GaAs (F-43m) at a substitutional Sn doping level of 6.9×10²⁰ cm⁻³ (Ga-site dopant fraction x = 3.12%), periodic array of neutral dopants, at the undoped r2SCAN lattice, no spin-orbit coupling
functional: TASK on r²SCAN geometries
remark: the same calculation in HSE06 missed its lab check; the sampled k-points may miss some valleys
Fermi energy measured from the top of the valence band: 2.072 eV
absorption-edge blueshift: 0.594 eV